First-principles data

Crystal; System; Method; Result
gaseous YCl2(OEt); name: dichloro(ethoxo)yttrium; ωB97X-D3(BJ); "Y–Cl distance (center to ligand) 2.466 Å; distance between Y and O 1.979 Å; Cl-Y-Cl bond angle 124 °; bond angle ∠(Cl–Y–O) 118 °"
gaseous YCl2(OMe)⁺; doublet, cation of: dichloro(methoxo)yttrium; ωB97X-D3(BJ); "Y–Cl distance (center to ligand) 2.371 Å; distance between Y and O 2.266 Å; Cl-Y-Cl bond angle 117 °; smallest angle subtended at yttrium by its chlorine and oxygen neighbours 98 °; maximum Cl-Y-O angle 100 °"
insertion YCl3(g) + SiH2(g) → Y(SiH2Cl)Cl2(g); -; ωB97X-D3(BJ); "length of the first reactant's yttrium–chlorine bond undergoing reaction 2.43 Å; Mayer bond index for the Y-Cl bond that reacts in the first reactant 1.02; atomic charge of Y in the first reactant from Hirshfeld population analysis 0.87 e"
gaseous YCl2(OiPr); -; PBE0-D3(BJ); "Y-L bond length (L bound through Cl) 2.467 Å; Y-L bond length (L bound through O) 1.967 Å; intrinsic atomic orbital partial charge on the central yttrium 1.35 e; QTAIM charge on the central Y 2.18 e"
gaseous YCl⁻; doublet, anion of: yttrium monochloride; ωB97X-D3(BJ); distance between Y and Cl 2.533 Å
gaseous YCl3(C2H4); name: trichloro(ethylene)yttrium; ωB97X-D3(BJ); "Y–Cl distance (center to ligand) 2.447 Å; shortest centre–ligand Y–C bond distance 2.814 Å; longest Y(center)–C(ligand) distance 2.819 Å; smallest C2H4-Y-Cl angle 93 degrees; largest C2H4-Y-Cl angle 98 degrees; smallest Cl–Y–Cl bond angle 118 °"
gaseous YCl3(AsH3)⁺; doublet, cation of: (arsine)trichloroyttrium; ωB97X-D3(BJ); "Y–Cl distance (center to ligand) 2.427 Å; distance between Y and As 3.099 Å; bond angle ∠(As–Y–Cl) 65 °; Cl-Y-Cl bond angle 103 °"
gaseous YCl3(AsH3); -; PBE0-D3(BJ); "Y-L bond length (L bound through Cl) 2.449 Å; Y-L bond length (L bound through As) 2.989 Å; intrinsic atomic orbital partial charge on the central yttrium 1.14 e; QTAIM charge on the central Y 2.10 e"